Simulation summary

Calculations on a free-standing (-101) film of 8 cation layers cut from monoclinic (P21/c) HfO2 (with 3 HCl taken up on each face per 35 Å² cell) with one-shot HSE06 on r2SCAN+rVV10 orbitals and geometries (remark: not checked against measurements; some molecules are loosely bound and turn easily; sensitive to the arrangement of H; the k-mesh can miss a band edge) yield an electron affinity (mean of both faces) of 3.70 eV.
Calculations on the aqueous cleavage of the Ge-O bond of GeH(GeH3)2-OH (a cluster model of germanium) by acid hydrolysis with H3O⁺ (3 further explicit waters, etchant at 1 mol/L, associative path) with LC-ωPBE-D3(BJ)/SMD//B3LYP-D4 (remark: this method missed its lab check) yield a Gibbs energy of the reactant complex relative to the separated reactants (25 °C) of 16.9 kJ/mol, a Gibbs energy of the intermediate relative to the separated reactants (adduct, 25 °C) of 20.9 kJ/mol and a Gibbs energy of the product complex relative to the separated reactants (25 °C) of 18.3 kJ/mol.